First-principles data

| Formula | Symmetry | Case | Functional | Remark | Electron effective mass [m_e] |
|---|---|---|---|---|---|
| BeAg2GeTe3S | P1 | - | DFT-LDA | - | 0.25 |
| anorpiment (arsenic trisulfide) | P-1 | at 0.5 GPa | HSE06+D3(BJ) | - | 0.70 |
| Ba2O7Sn2Sr | I4/mmm | at 5 GPa | MS2 | - | 0.36 |
| F4MnTl2 | I4/mmm | - | rSCAN | - | 0.46 |
| CH3N3O2S | P-1 | - | HSE06+D3 | - | 4.50 |
| Rb2PbSe2O8 | R-3m | - | r2SCAN meta-GGA | - | 0.61 |
| PbSe2TeZn2 | P3m1 | - | SCAN | - | 0.74 |
| Na2Se2Sr | P-3m1 | +2% biaxial strain in the (11-20) plane, other dimensions held | mTASK | doubtful | 0.69 |
| AlB2Ga2N5 | R3m | - | r2SCAN meta-GGA | - | 0.52 |
| alpha-zinc phosphide | P4_2/nmc | - | DFT (PBEsol) | doubtful: the gap is so narrow that the bands may be inverted | 0.15 |
| C20H8S2 | P2_1/c | - | HSE06+D3(BJ) | doubtful: the result may have an error that comes from the set-up or the analysis | 7.60 |
| C6H2B2Cl2Se4 | P-1 | -1% biaxial strain in the (001) plane | HSE06+D3(BJ) | - | 1.17 |
| K2Cu2STe | Amm2 | - | MGGAC | - | 0.40 |
| Cs2La2Se3Te | P3m1 | - | HSE06 hybrid DFT | - | 0.54 |
| BeCu2GeS4 | Ama2 | - | TM | - | 0.41 |
| C18H14O2Se2 | P-1 | +0.75% biaxial strain in the (010) plane | r2SCAN+D3(BJ) | doubtful | 1.22 |
| Ca3O9PbSn2 | P-3m1 | - | r2SCAN meta-GGA | - | 0.19 |
| CdI6K2Sn | R3 | - | HSE06 hybrid DFT | - | 0.35 |
| AuNaSe | Cmme | - | N12 | - | 0.33 |
| Bi3InSe6 | R-3m | R-3m order with 17% unlike pairs | rev-vdW-DF2 | - | 0.12 |
| Ag2MgO4Si | I-4 | at 6 GPa | optB88-vdW | - | 0.39 |
| Ba3SnTe4 | Pmm2 | - | GLLB-SC | - | 0.78 |
| Ca3HfO7Ti | I4mm | at 16 GPa | LAK | - | 0.68 |
| SrMnF6 | P312 | - | WC | doubtful | 8.50 |